Calculated properties

(NH2 + H)/AlN(10-10) (one Al-NH2 bond per top Al, one N-H bond per top N), Ti atom (bonded to 4 Cl, and to 2 N of the surface) of intact adsorbed TiCl4, surface concentration Γ = 1.08 nm⁻² | r2SCAN+rVV10 | shortest Ti–Cl bond length: 2.24 Å | longest Ti–Cl bond: 2.34 Å | smallest r(Ti–N) to a substrate atom: 2.23 Å | longest Ti–N(surf) bond length: 2.25 Å | vertical distance above the highest heavy atom of the adsorbate-free surface: 1.7 Å